Computed values

[HSE] CaTi2O4-type MgAl₂O₄, Ag_Al center, 1 in 12: substitution energy E_sub = 10.34 eV
[LDA] (010) Cu₂InSeS₂ surface (Cc, monoclinic), 11.6 Å film: near-Fermi-level density of states (DOS, window half-width ≈ 0.2 eV) = 0.588 states/eV per atom
[GGA-PBEsol] Al₇P₂As₅ (Imm2, orthorhombic), neutral V_P center, 28-atom cell (remark: doubtful): total spin magnetic moment of the cell = 0.500 μB, maximum site-projected spin moment = 0.055 μB
[r2SCAN+rVV10] Zr₃Ni (Cmcm, orthorhombic), Cu_Ni center, 1 in 6: substitution energy E_sub = 0.71 eV
[HSE] Zr3FeN (Cmcm), Co substituting for Fe, 1 in 6 (remark: doubtful): maximum site-projected spin moment = 2.740 μB
[LDA] Y₂ScZn (P4mm, tetragonal), neutral Cᵢ center, 32-atom cell, from the pure elements (remark: doubtful: it includes the strain energy of another functional's geometry): formation energy E_f = -1.07 eV
[LDA] Na3Ca2TaO6 (Fddd), Cl substituting for O (site 1 of 2), 1 in 12 (remark: doubtful: it includes the strain energy of another functional's geometry): substitution energy E_sub = 4.33 eV
[PET-OMat-S (machine-learned potential)] Cs₂SrZn₂S₄ (C2/m, monoclinic): bulk modulus K = 24 GPa
[optPBE-vdW] Cu₃AgHg₂Si₂S₈ (P1, triclinic) (remark: doubtful: it includes the strain energy of another functional's geometry): formation energy referenced to the Pmn21 phases of Cu₂HgSiS₄ and Ag₂HgSiS₄ = 5.673 meV atom⁻¹
[HSE] (010) ordered In₀.₄Ga₀.₆As₀.₆Sb₀.₄ surface (Cm, monoclinic), 4.2 Å film: E_vac − E_VBM = 5.40 eV
[HSE] MgHf2In3 (Cmmm), (100) surface, 4.2 Å film: computed E_g = 0.00 eV
[r2SCAN+rVV10] Ca2IrGaO6 (C2/m), Ge substituting for Ga, 1 in 4: substitution energy E_sub = 0.21 eV